Simulation summary

| crystal | space group | case | theory | remark | result |
|---|---|---|---|---|---|
| hydroxylated (101) surface of α-cristobalite SiO2, 4.9 OH nm⁻², all single silanols | - | reaction O-H* + SiH4 → O-SiH3* + H2 (first ligand exchange), 1.63 nm² cell | ωB97M-V//r2SCAN+rVV10 | r2SCAN+rVV10 missed its lab check on barriers | energy barrier measured from the adsorbed state 1.76 eV; apparent barrier referenced to separated reactants 1.52 eV; reverse reaction barrier relative to the adsorbed product state 2.46 eV; overall energy barrier including desorption (largest rise from any state to a later one) 1.76 eV |
| Pca2_1 Hf0.5Zr0.5O2 (011) slab in vacuum (8 cation layers) | - | polar axis c, Hf and Zr in alternate planes, with 2 × (OH⁻ added on the positive face and H⁺ added on the negative face) per 37 Å² cell | PBEsol on r2SCAN+rVV10 geometries | not checked against measurements; includes the effect of the field from its faces' net charge | surface excess energy per unit area relative to the parent crystal and gaseous H2O at 0 K, averaged over both sides 0.961 J/m2; E − E_ref (ref.: bulk monoclinic P21/c with isolated H2O at 0 K) 336.1 meV per cation |
| trimolybdenum silicide | Pm-3n | F_{i} center, another low site, F next to 1 Si and 3 Mo, 1.35 Å from the nearest ideal Si site | r²SCAN | rough, from a coarse k-mesh | Ω_rel 11.0 Å³ |
| indium arsenide | F-43m | O_As at the ISF on the (111) plane, charge +1 | HSE06 on r2SCAN geometries (VASP) | not checked against measurements; uncertain by about 0.005 eV from the potential step across the fault | dopant segregation energy at the site closest to the fault plane, taken from the side of the polar fault with the lower dopant energy, negative values meaning segregation is favored -0.011 eV; minimum segregation energy over sites near the planar fault, for the side of the polar fault on which the defect has the lower energy, negative if bound to the fault -0.025 eV |
| zinc-blende GeSi | F-43m | Nb on Ge's site | HSE06 | a charge may not be stable | E_ZPL (electron capture, initial charge 0) 0.73 eV |
| CH2C* → CHC* + H* on Si-terminated HfSi(210) (b < c < a) | - | - | rev-vdW-DF2 | - | C–H distance in the transition state, breaking bond 1.67 angstrom; abs(ν_imag) at the TS, rigid slab 927 cm⁻¹; net Bader charge of the adsorbate at the transition state -1.82 e; ZPE correction to the forward barrier -0.17 eV |
| Al(Me-amd) adsorbed on Al/Rh-terminated RhAl(110) | - | Me-amd: N,N'-dimethylacetamidinate | rev-vdW-DF2 | - | shortest Al-Rh distance (adsorbate Al, surface Rh) 2.48 angstrom; d_min(Al_ads-Al_surf) 2.93 angstrom; intramolecular Al–N bond length of the adsorbed species 1.93 angstrom; max. C-N bond length (adsorbate) 1.45 angstrom; intramolecular Al–C bond length of the adsorbed species 2.36 angstrom; d(C–C) in the adsorbate 1.50 angstrom |
| decomposition of surface-bound NH3 to surface-bound NH2 and hydrogen adatom on Ni(111) | - | - | rev-vdW-DF2 | this method missed its lab check | intrinsic activation energy of the surface step, from the adsorbed reactant 1.26 eV; apparent activation barrier, referenced to the gas-phase reactant 0.28 eV |